DFT results

a-In–Ga–Zn–O with cation ratio In:Ga:Zn = 3:1:2, random atom, defects: none
functional: r2SCAN ΔSCF
remark: not checked against measurements; a learned potential made the glass
core-level In 3d binding-energy shift (relative to its element's mean in the defect-free film, mean over 14 sites): -0.01 eV
core-level In 3d binding-energy shift (relative to its element's mean in the defect-free film, lowest of 14 sites): -0.34 eV
core-level In 3d binding-energy shift (relative to its element's mean in the defect-free film, highest of 14 sites): 0.29 eV
scatter (1σ) of the core-level In 3d binding-energy shift (over 14 sites): 0.21 eV
core-level In 3d binding-energy shift (relative to its element's mean in the defect-free film, mean over the 10 sites where it's bonded to 5 O): 0.03 eV
core-level In 3d binding-energy shift (relative to its element's mean in the defect-free film, mean over the 4 sites where it's bonded to 6 O): -0.12 eV

transfer of the cyclic CCHCHCHCH ligand from adsorbed Ru(cyclo[CCHCHCHCH])(CH₃)(CO)₂ to the Ru(0001) surface, giving Ru(CH₃)(CO)₂* and cyclo[CCHCHCHCH]*
functional: r2SCAN+rVV10//rev-vdW-DF2
remark: this method puts whole depositions too far uphill
reaction energy (each species adsorbed separately): 0.82 eV

a-In–Ga–Zn–O with cation ratio In:Ga:Zn = 1:3:2, O atom (bonded to 1 In, 1 Ga and 1 Zn; 2.95 Å from the defect) at interstitial H (charge -1; as a hydroxyl; nearest metals Zn at 2.6 Å, In at 2.6 Å, In at 2.7 Å, Ga at 3.0 Å and Ga at 3.1 Å)
functional: DFT (r2SCAN)
remark: not checked against measurements; a learned potential made the glass; metals trap two of the electrons, and in HSE06 such forms are almost never as stable as charge +1; without the cell's charged background, about 0.2 eV higher per unit of positive charge; with the core hole its sign may differ
initial-state O 1s binding-energy shift (relative to its element's mean in the defect-free film): -0.76 eV
initial-state O 1s binding-energy shift (relative to the same atom without the defect): 0.03 eV

a-In-Ga-Zn-O (In:Ga:Zn = 1:1:4) containing an Cl_i defect, averaged over sites, Fermi level at E_C, chemical potential from ½Cl₂
functional: DFT (r2SCAN)
remark: a learned potential made the glass; not checked against measurements
formation energy (charge -1): -1.28 eV

an isolated pair of neutral P and Ca atoms, lowest electronic state found, relative to the separate atoms
functional: scalar-relativistic r2SCAN
remark: not checked against measurements
interaction energy (0.45 Å apart): 945.4 eV
interaction energy (0.5 Å apart): 707.6 eV
interaction energy (0.6 Å apart): 428.3 eV
interaction energy (0.7 Å apart): 282.0 eV
interaction energy (0.8 Å apart): 190.5 eV
interaction energy (0.9 Å apart): 125.5 eV

gaseous Y(OH)⁺, doublet, cation of: hydroxoyttrium
functional: ωB97X-D3(BJ)
Y-O distance: 1.899 Å

gaseous La(CF3)2, name: bis(trifluoromethyl)lanthanum
functional: ωB97M-V//ωB97X-D3(BJ)
remark: the neutral has a lower form
change in the cation's energy on relaxing from the neutral's geometry (the cation is rearranged): -1.77 eV
change in the anion's energy on relaxing from the neutral's geometry (the anion is rearranged): -2.01 eV

V_O near the interfaces of a Hf₀.₅Zr₀.₅O₂/SiO₂ bilayer on Si(001), 0.1 Å into the amorphous SiO2 from interface 2, the first interface of SiO2 with Hf0.5Zr0.5O2, total charge +2, reaction: H in the O vacancy + H on a nearby anion → the vacancy + H2
functional: HISS
remark: one path at one site in one model; not checked against measurements
reaction energy (final less initial state): -0.87 eV